DFT results

tetragonal CsMg4PAs2 (space group P4/mmm), biaxially strained by +2% in the (100) plane, cell otherwise fixed | DFT (PBEsol) | lowest zone-center optical phonon frequency (negative if imaginary) 32.71 cm⁻¹
hexagonal La2O3 (space group P-3m1) | DFT (r2SCAN) | lowest zone-center optical phonon frequency (negative if imaginary) 102.3 cm⁻¹ | orientation-averaged phonon thermal conductivity at 300 K 4.120 W/m·K | phonon thermal conductivity κph in the plane normal to c at 300 K 4.215 W/m·K | κph ∥ c at 300 K 3.929 W/m·K | direction-averaged lattice contribution to the thermal conductivity at 300 K with every element isotopically pure 4.121 W/m·K
hexagonal V4SnO2Se (space group P-6m2) | DFT (PBEsol) | lowest zone-center optical phonon frequency (negative if imaginary) 74.56 cm⁻¹
orthorhombic InAl3PAs3 (space group Pmm2), -2% [010] uniaxial strain | DFT (PBEsol) | lowest zone-center optical phonon frequency (negative if imaginary) 54.41 cm⁻¹
rhombohedral BiSb3 (space group R-3m) | SevenNet-l3i5 (machine-learned potential) | lowest zone-center optical phonon frequency (negative if imaginary) 35.31 cm⁻¹
Mg4Se3O (space group P-43m) | MACE-MPA-0 (machine-learned potential) | lowest zone-center optical phonon frequency (negative if imaginary) 81.56 cm⁻¹
rhombohedral Y2ZnPd3 (space group R-3m) | hybrid DFT (HSE06) | lowest zone-center optical phonon frequency (negative if imaginary) 58.05 cm⁻¹
cubic Ti3InB (space group Pm-3m) | PET-OMat-S (machine-learned potential) | lowest zone-center optical phonon frequency (negative if imaginary) 149.5 cm⁻¹
tetragonal Al2Pd3Zn (space group P4/mmm), constrained to the Mg2Pd3Zn lattice | MACE-MPA-0 (machine-learned potential) (remark: doubtful: it relaxed to a cell whose proportions differ from the given one's by over 8%) | lowest zone-center optical phonon frequency (negative if imaginary) 62.59 cm⁻¹
La3ZnIn2 (space group P4/mmm), +2.25% biaxial strain in the (001) plane | hybrid DFT (HSE06) | lowest zone-center optical phonon frequency (negative if imaginary) 58.45 cm⁻¹
rhombohedral InAl3PSb3 (space group R3m), -3% [11-20] uniaxial strain | hybrid DFT (HSE06) | lowest zone-center optical phonon frequency (negative if imaginary) 41.93 cm⁻¹
rhombohedral BiTiO3 (space group R-3c) | MACE-MPA-0 (machine-learned potential) | lowest zone-center optical phonon frequency (negative if imaginary) -144.6 cm⁻¹